O_i in amorphous InGaZnO4 generated with a cooling rate of 270 K/ps, charge -1, with O bonded to Zn at 1.94 Å, In at 2.09 Å, Ga at 2.23 Å by r2SCAN (remark: a learned potential made the glass) -> Bader charge of that O -1.00 e
interstitial O in a non-crystalline In-Ga-Zn mixed oxide (In:Ga:Zn = 1:2:1 by moles of metal), charge -1, with O bonded to Ga at 1.89 Å, Ga at 1.97 Å by r2SCAN (remark: a learned potential made the glass) -> Bader charge of that O -0.86 e
O interstitial in amorphous Ga-Zn-O (Ga:Zn = 5:1), Q = -1, O coordination: 3 × Ga at 1.96, 1.97, 2.15 Å by r2SCAN (remark: a learned potential made the glass; a lower form of another sort isn't counted) -> Bader charge of that O -0.94 e